VMoPt<sub>4</sub>Si<sub>6</sub> (Pm) by r2SCAN -> lattice parameter along the a axis 5.466 Å, cell length b 3.481 Å, cell parameter along the c axis 9.142 Å
calcium pyroniobate (Ca<sub>2</sub>Nb<sub>2</sub>O<sub>7</sub>) (Fd-3m), Ru dopant on a Ca site, 1 of 8 replaced by PBEsol -> cell spin magnetic moment 4 μ_B, maximum site-projected spin moment 2.276 μ_B